Task: estimate the DFT-PBEsol result for a (110)-oriented surface of MgYAu2 [P4/mmm] (4.8 Å thin film).
Answer: computed electronic band gap 0.00 eV

Task: estimate the DFT-PBEsol result for a neutral vacant La site in LaRuNAs [P4/nmm] (32-atom supercell, referenced to the pure elements).
Answer: formation energy 4.53 eV